Calculated properties

- non-crystalline Ga-Zn oxide of metal composition Ga:Zn = 5:1, O atom (bonded to 3 Ga; 2.95 Å from the defect) at an O vacancy with one H 3.9 Å away (charge +1; as H on metal; the missing O was bonded to 3 Ga; the metals nearest to the vacant site are Ga at 1.8 Å, Ga at 2.1 Å, Ga at 2.4 Å, Ga at 2.9 Å and Ga at 3.2 Å): DFT (r2SCAN) (remark: such values missed their lab check; a learned potential made the glass) ¹⁷O NMR quadrupolar coupling parameter C_Q 5.42 MHz, asymmetry parameter of the nuclear quadrupole interaction 0.19
- non-crystalline Ga-Zn oxide of metal composition Ga:Zn = 1:5, O atom (bonded to 3 Ga; 2.89 Å from the defect) at an O vacancy holding one H (charge +1; as H on metal; the missing O was bonded to 1 Ga and 3 Zn; nearest metals Ga at 1.8 Å, Zn at 2.1 Å, Zn at 2.6 Å, Zn at 2.8 Å and Ga at 3.2 Å): HSE06 on r2SCAN geometries (remark: such values missed their lab check; a learned potential made the glass) ¹⁷O NMR quadrupolar coupling parameter C_Q 5.30 MHz
- non-crystalline In-Ga oxide of metal composition In:Ga = 1:2, O atom (bonded to 1 In and 2 Ga; 3.78 Å from the defect) at an O vacancy holding two H (charge +2; as one H on metal and a hydroxyl; the missing O was bonded to 3 Ga; nearest metals Ga at 2.0 Å, Ga at 2.1 Å, Ga at 2.3 Å, Ga at 2.8 Å and Ga at 3.1 Å): DFT (r2SCAN) (remark: such values missed their lab check; a learned potential made the glass) ¹⁷O NMR quadrupolar coupling parameter C_Q 4.28 MHz, asymmetry parameter of the nuclear quadrupole interaction 0.78
- non-crystalline In-Zn oxide of metal composition In:Zn = 2:1, O atom (bonded to 3 In and 1 Zn at 1.91 to 2.46 Å), defect-free quenched configuration #6: HSE06 on r2SCAN geometries (remark: such values missed their lab check; a learned potential made the glass) ¹⁷O NMR quadrupolar coupling parameter C_Q 3.56 MHz
- amorphous In-Ga-Zn oxide (In:Ga:Zn = 5:1:6), O atom (bonded to 3 In and 1 Zn at 2.04 to 2.22 Å), defect-free, quenched sample 5: DFT (r2SCAN) (remark: such values missed their lab check; a learned potential made the glass) ¹⁷O NMR quadrupolar coupling parameter C_Q 2.42 MHz, asymmetry parameter of the nuclear quadrupole interaction 0.67
- am-Ga$_{2}$O$_{3}$, O atom (bonded to 3 Ga at 1.86 to 1.91 Å), defect-free quenched configuration #7: HSE06 on r2SCAN geometries (remark: such values missed their lab check; a learned potential made the glass) ¹⁷O NMR quadrupolar coupling parameter C_Q 7.62 MHz
- non-crystalline Ga-Zn oxide of metal composition Ga:Zn = 1:1, O atom (of a hydroxyl; neighbours Zn at 1.91 Å (which has 4 O), Zn at 1.99 Å (3 O); H at 0.969 Å; 0.97 Å from the defect) at interstitial H (charge -1; as a hydroxyl; nearest metals Zn at 2.5 Å, Zn at 2.6 Å, Zn at 3.0 Å, Ga at 3.0 Å and Zn at 3.2 Å): HSE06 on r2SCAN geometries (remark: such values missed their lab check; a learned potential made the glass; metals trap two of the electrons) ¹⁷O NMR quadrupolar coupling parameter C_Q -7.28 MHz, asymmetry parameter of the nuclear quadrupole interaction 0.54
- non-crystalline Ga-Zn oxide of metal composition Ga:Zn = 2:1, O atom (bonded to 2 Ga at 1.83 to 1.84 Å), defect-free quenched configuration #7: DFT (r2SCAN) (remark: such values missed their lab check; a learned potential made the glass) ¹⁷O NMR quadrupolar coupling parameter C_Q -5.81 MHz, asymmetry parameter of the nuclear quadrupole interaction 0.43
- non-crystalline In-Zn oxide of metal composition In:Zn = 1:2, O atom (bonded to 2 In and 2 Zn; to 2 In and 3 Zn without the defect; 2.66 Å from the defect) at an O vacancy holding one H (charge +1; as H on metal; the missing O was bonded to 1 In and 3 Zn; nearest metals Zn at 1.7 Å, Zn at 2.0 Å, Zn at 2.3 Å, In at 2.8 Å and In at 3.1 Å): LAK on r2SCAN geometries (remark: such values missed their lab check; a learned potential made the glass; includes a lasting rearrangement of the glass) ¹⁷O NMR quadrupolar coupling parameter C_Q 2.80 MHz
- amorphous In-Ga oxide (In:Ga = 1:1), O atom (bonded to 2 In and 1 Ga; 2.48 Å from the defect) at an O vacancy holding one H (charge -1; as H on metal; the missing O was bonded to 3 In and 1 Ga; nearest metals In at 1.6 Å, Ga at 1.7 Å, In at 2.4 Å, In at 2.4 Å and Ga at 3.6 Å): LAK on r2SCAN geometries (remark: such values missed their lab check; a learned potential made the glass; metals trap two of the electrons, and in HSE06 such forms are almost never as stable as charge +1) ¹⁷O NMR quadrupolar coupling parameter C_Q 5.19 MHz
- amorphous multicomponent oxide with In, Ga and Zn cations in a mole ratio of 3:1:1, O atom (bonded to 3 In and 1 Zn; 3.08 Å from the defect) at an O vacancy (charge +2; the missing O was bonded to 3 In; nearest metals In at 2.2 Å, In at 2.5 Å, In at 3.1 Å, Ga at 3.5 Å and In at 3.5 Å): DFT (r2SCAN) (remark: such values missed their lab check; a learned potential made the glass) ¹⁷O NMR quadrupolar coupling parameter C_Q 2.08 MHz, asymmetry parameter of the nuclear quadrupole interaction 0.39
- amorphous multicomponent oxide with In, Ga and Zn cations in a mole ratio of 3:2:1, O atom (bonded to 2 In and 2 Ga; 3.72 Å from the defect) at an O vacancy with two H 2.1 and 4.1 Å away (charge +2; as one H on metal and a hydroxyl; the missing O was bonded to 1 In and 2 Ga; the metals nearest to the vacant site are Ga at 2.4 Å, In at 2.5 Å, Ga at 2.6 Å, In at 3.2 Å and In at 3.3 Å): HSE06 on r2SCAN geometries (remark: such values missed their lab check; a learned potential made the glass) ¹⁷O NMR quadrupolar coupling parameter C_Q 2.74 MHz
- a-InGaZnO$_{4}$ (cooling rate 270 K/ps), O atom (bonded to 1 Ga and 3 Zn; to 1 Ga and 2 Zn without the defect; 3.19 Å from the defect) at an O vacancy with one H 4.0 Å away (charge +1; as H on metal; the missing O was bonded to 1 In and 2 Zn; the metals nearest to the vacant site are Zn at 1.8 Å, In at 2.2 Å, Zn at 2.3 Å, In at 2.8 Å and Ga at 3.1 Å): DFT (r2SCAN) (remark: such values missed their lab check; a learned potential made the glass; includes a lasting rearrangement of the glass) ¹⁷O NMR quadrupolar coupling parameter C_Q -3.79 MHz, asymmetry parameter of the nuclear quadrupole interaction 0.50
- amorphous multicomponent oxide with In, Ga and Zn cations in a mole ratio of 4:1:1, O atom (bonded to 1 In, 1 Ga and 1 Zn; to 2 In, 1 Ga and 1 Zn without the defect; 2.66 Å from the defect) at an O vacancy holding one H (charge -1; as H on metal; the missing O was bonded to 3 In; nearest metals In at 1.4 Å, In at 2.2 Å, In at 2.6 Å, In at 3.6 Å and Ga at 3.8 Å): HSE06 on r2SCAN geometries (remark: such values missed their lab check; a learned potential made the glass; metals trap two of the electrons, and in HSE06 such forms are almost never as stable as charge +1; includes a lasting rearrangement of the glass) ¹⁷O NMR quadrupolar coupling parameter C_Q 5.20 MHz
- amorphous In-Zn oxide (In:Zn = 5:1), O atom (bonded to 4 In; 3.23 Å from the defect) at an O vacancy (charge +2; the missing O was bonded to 3 In; nearest metals In at 2.3 Å, In at 2.5 Å, In at 3.0 Å, In at 3.6 Å and In at 3.7 Å): HSE06 on r2SCAN geometries (remark: such values missed their lab check; a learned potential made the glass; includes a lasting rearrangement of the glass) ¹⁷O NMR quadrupolar coupling parameter C_Q 1.89 MHz
- amorphous multicomponent oxide with In, Ga and Zn cations in a mole ratio of 1:2:1, O atom (of a hydroxyl; neighbours Ga at 1.90 Å (which has 4 O), In at 2.27 Å (6 O), In at 2.60 Å (6 O); H at 0.973 Å; 0.97 Å from the defect) at interstitial H (charge -1; as a hydroxyl; nearest metals Ga at 2.5 Å, In at 2.7 Å, In at 3.0 Å, Ga at 3.1 Å and Zn at 3.1 Å): LAK on r2SCAN geometries (remark: such values missed their lab check; a learned potential made the glass; it may ionize in a larger cell; metals trap two of the electrons, and in HSE06 such forms are almost never as stable as charge +1) ¹⁷O NMR quadrupolar coupling parameter C_Q -6.56 MHz, asymmetry parameter of the nuclear quadrupole interaction 0.66